Calculated properties

compound & space group & case & functional & formation energy [eV per atom] \\
\hline
Fe6O5Cl8 & Cm & - & r²SCAN+U & -1.29 \\
Sr4NI5 & C2/m & - & DFT-r2SCAN & -1.63 \\
Ba2AuAs & R-3m & no spin & r²SCAN+rVV10 & -1.06 \\
Sr4Mn4O11 & Amm2 & - & DFT-r2SCAN & -2.62 \\